{"formula": "Er11Au3", "sg": "Pnma", "xc": "DFT (r2SCAN)", "remark": "4f moments left out; the magnetic order is undecided", "net moment [μB per atom]": 0.16}
{"formula": "BiInO3 (bismuth indate)", "sg": "Pnma, no. 62", "xc": "hybrid DFT (HSE06)", "calculated least direct gap [eV]": 3.87}
{"formula": "CrIr3", "sg": "Pm-3m, no. 221", "case": "treated as non-magnetic", "xc": "DFT-PBE", "energy of formation [eV per atom]": -0.18}
{"formula": "PbPdF4", "sg": "I4/mcm, no. 140", "xc": "DFT-PBE", "energy of formation [eV per atom]": -1.79}